When P42/mnm MgF2(100) on Fm-3m MgO(100) is calculated with r2SCAN+rVV10, the work of interfacial separation is 0.93 J/m^2, the minimum interfacial distance is 1.98 angstrom and the potential step due to the interface dipole is 0.44 eV. We ran r2SCAN+rVV10 on orthorhombic LaRh(111)/orthorhombic RuGa2(111) (remark: this method failed a lab check: work of separation) and found that its work of interfacial separation is 2.49 J/m^2. When Tl(0001) on top of RuSi(110) is calculated with r2SCAN+rVV10, the work of separation (WoS) is 1.46 J/m^2, the W_adh (upper limit 2 × metal surface energy) is 0.94 J/m^2, the contact angle is 0 ° and the interlayer distance at the interface is 2.74 angstrom. We ran r2SCAN+rVV10 on Ba(110) on top of Pd2Si(11−21) (remark: this method failed its lab check) and found that its work of separation (WoS) is 2.07 J/m^2, its W_adh (upper limit 2 × metal surface energy) is 0.80 J/m^2 and its contact angle is 0 °. We ran r2SCAN+rVV10 on α-Th(100)/hexagonal ZnS(10-10) [4H polytype] (remark: this method failed a lab check: work of separation) and found that its work of interfacial separation is 1.80 J/m^2. When tetragonal CaMoO4(101)/orthorhombic OsAs2(001) is calculated with r2SCAN+rVV10, the work of interfacial separation is 0.80 J/m^2, the minimum interfacial distance is 2.09 angstrom and the potential step due to the interface dipole is -1.55 eV. We ran r2SCAN+rVV10 on cubic InAs(110)/cubic CdSe(110) and found that its work of separation (WoS) is 1.13 J/m^2, its minimum distance across the interface is 2.60 angstrom and its interface dipole barrier is -0.21 eV. We ran r2SCAN+rVV10 on TaN(10-10) (P-6m2)/cubic ThN(100) and found that its work of interfacial separation is 2.48 J/m^2, its minimum interfacial distance is 2.47 angstrom and its contact potential is 3.18 eV.